First-principles data

rubidium sodium manganese hydride (Rb₂NaMnH₆) (P3̄m1), (112̄0)-oriented surface, film thickness 5.9 Å; rev-vdW-DF2; ionization energy 2.18 eV
Ag₂HgSI₂(100) slab (Cmc2₁), film thickness 6.8 Å; r2SCAN+rVV10; ionization energy 6.13 eV
BaCuPS₄(100) slab (I4̄), film thickness 13.5 Å; AM05; ionization energy 4.78 eV
α-UO₃(101̄0) slab (P3̄m1), film thickness 9.8 Å; r2SCAN+D3(BJ); ionization energy 7.65 eV
cesium magnesium chloride (Cs₂MgCl₄) (I4/mmm), (100)-oriented surface, film thickness 10.1 Å; r²SCAN; ionization energy 5.88 eV
strontium tin oxide (Sr₂SnO₄) (Cmce), (110)-oriented surface, film thickness 5.2 Å; WC; ionization energy 4.25 eV
intermetallic BaCaSn(001) slab (Pnma), film thickness 9.6 Å; HSE; ionization energy 2.53 eV
CsH₂N(010) slab (P2₁/m), film thickness 10.4 Å; HSE; ionization energy 3.64 eV
copper tin bromide (Cu₂SnBr₆) (R3̄), 2D sheet, N = 2 layers; HSE06+D3; ionization energy 6.76 eV
CsLaSTe(112̄0) slab (R3m), film thickness 11.2 Å; TASK; ionization energy 3.92 eV
KNOF₂(100) slab (Pnma), film thickness 6.9 Å; HSE; ionization energy 7.63 eV
suredaite (PbSnS₃), (010)-oriented surface, film thickness 3.9 Å; GGA-PBEsol; ionization energy 6.12 eV